Computed values

LAK on r2SCAN geometries predicts that an O atom (bonded to 1 In and 3 Zn at 1.96 to 2.11 Å) in a-InGaZnO₄ obtained at a quenching rate of 3 K ps⁻¹ (defect-free, melt-quenched sample 3) (remark: such values missed their lab check; a learned potential made the glass) has a NQCC C_Q for ¹⁷O of -2.76 MHz.

LAK ΔSCF on r2SCAN geometries gives an O atom (neighbours Zn at 1.95 Å (which has 4 O), Ga at 1.97 Å (4 O), Zn at 2.00 Å (4 O), Ga at 2.01 Å (4 O); 2.06 Å from the defect) at an O vacancy (charge +2; the missing O was bonded to 1 Ga and 2 Zn; nearest metals Ga at 1.8 Å, Zn at 2.1 Å, Zn at 2.2 Å, Ga at 3.2 Å and Zn at 3.5 Å) in a-Ga-Zn-O (cation ratio Ga:Zn = 1:1) (remark: not checked against measurements; a learned potential made the glass; without the cell's charged background, about 0.2 eV higher per unit of positive charge) a ΔBE(O 1s) relative to the O mean in the defect-free film of 1.36 eV.

RPBE predicts that the point defect Hf_Ir in fcc iridium (remark: the same calculation in PBEsol missed its lab check) has a defect relaxation volume of 5.0 Å3, a biaxial strain coefficient of the formation energy, (111) plane, tensile strain positive of -156 meV/% and a strain derivative of the defect formation energy under uniaxial tension along [100] of -46 meV/%.

r2SCAN on r2SCAN+rVV10 geometries predicts that the reaction Si-O + H2O → Si-OH + H-O of one molecule with one Si-O bond in Si₂₇C₁₈O₄₅H₅₄ model of porous organosilicate glass (SiCOH) with two methyls for every three silicon atoms (at a typical Si–O–Si linkage of 133°, breaking bond 1.63 Å, target Si bonded to 3 O and 1 C, leaving O to 2 Si) (remark: the same calculation in r2SCAN+rVV10 missed its lab check on reaction energies; the glass is a bond-switching model) has an energy of reaction from the separated gas molecule and glass, negative when energetically favored of 0.10 eV.

LC-ωPBE-D3(BJ)/SMD//B3LYP-D4 with no outer waters and a literature proton hydration energy predicts that the aqueous equilibrium [Bi(NH3)(H2O)7]³⁺ ⇌ [Bi(NH3)(OH)(H2O)5]²⁺ + H2O + H⁺ (remark: the same calculation in ωB97M-V/SMD missed its lab check; the method's mean absolute error on like measurements is 4.1 log units) has an acid dissociation constant (pKa) at 25 °C of -0.7.

r2SCAN + transition-state theory gives H at an interstitial site in amorphous In-Ga oxide (In:Ga = 1:1 at. ratio) (180-atom model no. 4) (remark: a learned potential made the glass; the activation energy is too high, to judge by measurements) an activation energy Ea for diffusion of the defect with charge +1 between 100 and 400 °C of 1.21 eV and a log10 of the diffusion prefactor in cm²/s (charge +1, 100 to 400 °C) of -1.6.

a collision-limit estimate on ωB97M-V//PBE0-D3(BJ) predicts that the gas-phase reaction WO(NEtMe)4 → WO(NEtMe)3 + NEtMe (remark: not checked against measurements) has a log10 of an upper bound on the high-pressure rate constant in s⁻¹ at 200 °C of -2.3, a log10 of an upper bound on the high-pressure rate constant in s⁻¹ at 300 °C of 2.0 and a log10 of an upper bound on the high-pressure rate constant in s⁻¹ at 400 °C of 4.9.

DFT-r2SCAN predicts that the point defect Sn_Sb in aluminum antimonide (AlSb) in F4̄3m, no. 216 (net charge -1 e) has a Sn displacement from the ideal lattice site of 0.01 angstrom.